Computed values

trigonal Al2TaTi3C2 (space group P3m1) by GGA-PBEsol -> formation energy -0.74 eV/atom